DFT results

According to r2SCAN meta-GGA, CaAu2In2(100) surface (#139) (6.5 Å thick film) has a computed band gap of 0.00 eV.